Computed values

Zr4Cr2Ti5Mn (Amm2) was studied in PET-OMat-S (machine-learned potential), where its enthalpy of formation equals 0.02 eV per atom.
tetragonal Ti2PdZn(100) (I4/mmm) (film thickness 7.7 Å) was studied in r2SCAN meta-GGA, where its E_surf equals 1.75 J m-2.
A neutral Os vacancy in Cs2OsCl6 (Fm-3m) (36-atom cell) was studied in HSE06 hybrid DFT, where its net spin magnetisation per cell equals 8 μB and its largest atomic spin magnetic moment equals 2.218 μB.
Within r2SCAN meta-GGA, trigonal BaPtTeO6(11-20) (P312) (film thickness 10.5 Å) (remark: doubtful: the cells may differ in a second way, such as a distortion that only some of them made, so their differences needn't come from the stated change) is found to have a VBM depth below vacuum of 5.68 eV.